r2SCAN run on amorphous oxide of In and Zn in the atomic ratio 1:2, O atom (bonded to 1 In and 3 Zn; 2.65 Å from the defect) at an O vacancy holding one H (charge -1; as H on metal; the missing O was bonded to 5 Zn; nearest metals Zn at 1.8 Å, Zn at 1.9 Å, Zn at 2.1 Å, Zn at 2.2 Å and Zn at 2.3 Å) (remark: not checked against measurements; a learned potential made the glass; it may ionize in a larger cell; metals trap two of the electrons, and in HSE06 such forms are almost never as stable as charge +1; without the cell's charged background, about 0.2 eV higher per unit of positive charge; with the core hole its sign may differ) finished: O 1s XPS binding energy shift (initial-state approximation) referenced to the mean of all O sites in the defect-free film = -0.03 eV, initial-state oxygen 1s core-electron binding energy minus that of the same atom without the defect = 0.17 eV
r2SCAN on HSE06 geometries run on hexagonal GeO2, hydrogen interstitial paired with a germanium monovacancy, charge 0, spin 1/2, about C1 symmetry, nucleus: O with 1 O at 1.45 Å and 1 Ge at 1.81 Å, part of the defect, 2.93 Å from the atom with the most spin (remark: in a test radical the isotropic part was over 25% off the all-electron value) finished: isotropic hyperfine interaction with the oxygen-17 nucleus = -0.15 MHz, anisotropic ¹⁷O hyperfine coupling constant b (A∥ = a + 2b) = -0.51 MHz
LC-ωPBE-D3(BJ)/SMD//B3LYP-D4 run on breaking of the Si-N bond in a cluster model of SiCN, Si(OH)3-N(CH3)SiH3, on reaction with H3PO4 in the aqueous phase, 3 additional explicit water molecules, 1 M etchant, associative mechanism (remark: this method missed its lab check; the change with temperature is unreliable; ωB97M-V's Si-N barriers are far below those from measured etch rates) finished: log10 of the Eyring rate constant per bond (s⁻¹) at 80 °C and 1 M etchant = 6.2, log10 of the Eyring rate constant per bond (s⁻¹) at 160 °C and 1 M etchant = 5.3
r2SCAN+rVV10 run on H-terminated Si(100)-(2×1) (one H per dimer atom), band of the rock of BH2 bonded to B (mixed with the wag of H bonded to two B; one mode per cell) at the reacting site after the step Si-H* + B2H6 → Si-B2H5* + H2, cell covering 1.2 square nanometres (remark: not checked against measurements; the product may have lower forms) finished: infrared intensity per cell for polarization perpendicular to the surface = 0.4 km/mol
r2SCAN on r2SCAN+rVV10 geometries run on hydroxylated hexagonal La2O3(0001), with 10.0 OH per nm², Si atom (in SiH3; bonded to 3 H, and to O of the surface) of the adsorbed product of the step O-H* + SiH3(NiPr2) → O-SiH3* + HNiPr2, coverage 0.83 per nm² (remark: one of several forms of this termination; the surface is metastable, as it has a lower form; the product may have lower forms; a little less sure, as it converged slowly) finished: q_Bader(Si) with the core hole (hole charge included) = 2.20 e, core-hole-induced increase in the adsorbate's Bader electron count (overestimates CT) = 0.33
r2SCAN+rVV10 run on clean (111) surface of Cu2O, N atom (in C6H16NSi; bonded to 2 C and Si, and to Cu of the surface) of reacted SiH3(NiPr2) (split into C6H16NSi (on Cu and O) and H (on Cu)), areal coverage of 0.81 per square nanometer (remark: another termination may be more stable; the surface is metastable, as it has a lower form; includes a rearrangement of the slab; other products may be lower) finished: shortest N–C bond length = 1.52 Å, longest N-C bond distance = 1.53 Å, nitrogen–silicon bond length = 1.80 Å, adsorbate–substrate bond distance d(N–Cu) = 1.99 Å, perpendicular height above the outermost heavy atom of the adsorbate-free substrate = 1.6 Å
ωB97M-V on a saddle from the learned potential OrbMol-v2 run on gas-phase protolysis NbH3Cp2 + HI → NbH3CpI + CpH (remark: not checked against measurements; DFT didn't confirm this saddle) finished: saddle-point electronic energy relative to the reactant asymptote on the singlet PES (step 1 of 2) = 109.3 kJ mol⁻¹
HSE06 run on ferroelectric SrBi2Ta2O9, manganese interstitial (remark: a lower state may be missing; less sure for a partly filled d or f shell; an unsure finite-size correction; the carriers may be the host's own; a charge may not be stable; the host's gap is unsure; this method missed its lab check) finished: E(7+/5+) - E_VBM = 0.34 eV, E_CBM - E(7+/5+) = 3.42 eV
r2SCAN run on cubic PtAl2 (Fm-3m), free-standing [110] NW (diameter 0.76 nm), 11-atom Al7Pt4 repeat unit, axial transport at 300 K (remark: not checked against measurements; magnetic here, unlike the bulk, perhaps spuriously; another spin state competes) finished: G_ball = 3.00 G₀, conductance per unit cross-section in the ballistic limit = 0.516 ×10¹⁵ S/m², ballistic conductance per area normalized to the bulk value = 0.579, σ/σ_bulk in the constant relaxation time approximation with τ = τ_bulk = 0.299, majority-spin ballistic conductance fraction G_maj/(G_maj + G_min) = 65 %
r2SCAN+rVV10 run on hydroxylated α-Al2O3(0001), with 15.3 bridging OH per nm², loss peak (mostly the O-H stretch of OH bonded to two Al; the higher in wavenumber of 2 such) in the infrared difference spectrum (after less before, reacting groups only, field normal to the surface, 20 cm-1 line width) of the step O-H* + SiPh(OMe)3 → O-SiPh(OMe)2* + MeOH, 1.4 nm² cell (remark: not checked against measurements; the product may have lower forms) finished: IR intensity loss per cell (equivalent single line of the same peak height) = 37 km/mol
r2SCAN+rVV10 run on PtSSe on ZrS2 with the Se plane at the interface (Se-Pt-S upward), sliding from AbC AbC to AbC BcA stacking, atomic planes listed from the bottom, A/B/C for anions, layers strained to share one in-plane unit cell (remark: not checked against measurements) finished: E_b in AbC AbC stacking = 18.45 meV/Å^2, sliding barrier starting from the AbC AbC stacking configuration = 24.58 meV per unit cell, sliding barrier per unit area out of AbC AbC stacking = 2.142 meV/Å^2, energy barrier for sliding out of AbC BcA stacking = 8.23 meV per unit cell, maximum interlayer shear stress for sliding out of AbC AbC stacking = 465 MPa
PBEsol on HSE06 geometries run on diamond-cubic Ge (Fd-3m), interstitial H, at the measured lattice, charge 0, spin 1/2, about D3d symmetry, nucleus: Ge with 4 Ge at 2.43 to 2.45 Å, 5.92 Å from the atom with the most spin, mean of 6 alike (remark: this charge is never the stable one; probably depends on the cell's size; the isotropic part lacks core polarization) finished: isotropic ⁷³Ge hyperfine constant = -13.5 MHz, ⁷³Ge axial hyperfine parameter b (defined by A∥ = a + 2b) = -0.13 MHz
LDA run on polar orthorhombic (Pca21) Hf0.5Zr0.5O2 with Y on 12.5% of the cation sites and F on 6.25% of the anion sites, stress-free, one quasi-random Hf14Zr14Y4O60F4 cell (remark: not checked against measurements) finished: cell length a = 5.227 Å, unit-cell dimension along the b axis = 5.038 Å, unit-cell edge c = 5.065 Å
r2SCAN run on amorphous Ga-Zn oxide (Ga:Zn = 2:1), Ga atom (bonded to 4 O; 2.54 Å from the defect) at an O vacancy (charge +2; the missing O was bonded to 2 Ga and 1 Zn; nearest metals Ga at 2.1 Å, Zn at 2.1 Å, Ga at 2.5 Å, Zn at 2.8 Å and Ga at 3.1 Å) (remark: such values missed their lab check; a learned potential made the glass; includes a lasting rearrangement of the glass) finished: C_Q(⁷¹Ga) = 22.6 MHz, electric field gradient asymmetry parameter = 0.76
B2GP-PLYP-D3(BJ)//ωB97X-D3(BJ) run on gas-phase dissociative electron attachment e⁻ + Ti(CH2tBu)Cl3 → Ti(CH2tBu)Cl2⁻ (rearranged) + Cl (remark: not checked against measurements) finished: thermodynamic threshold energy at 0 K = 2.86 eV
r2SCAN run on quartz (SiO2) (P3_221), zirconium on the silicon site paired with sulfur on the oxygen site, spin state with total moment 1 μB for defect charge +3 and 0 μB for defect charge +2, metastable form of the defect at charge +3 (remark: it has rearranged away from the named sites; an unsure charge correction; one charge would lose its carrier to a band; such values missed their lab check) finished: effective phonon energy ħΩ in charge state +3, along the +3/+2 configuration coordinate = 25 meV, ΔE_rel at q = +2, initial geometry q = +3 = 1.38 eV, Huang–Rhys factor S for relaxation in charge state +2 from the geometry of charge state +3 = 40, effective phonon energy ħΩ in charge state +2, along the +3/+2 configuration coordinate = 28 meV, emission FWHM at 0 K for electron capture in charge state +3 = 0.64 eV